Simulation summary

1. C₁₃H₁₁N₃O (P1̄): r2SCAN+rVV10 bulk modulus 14 GPa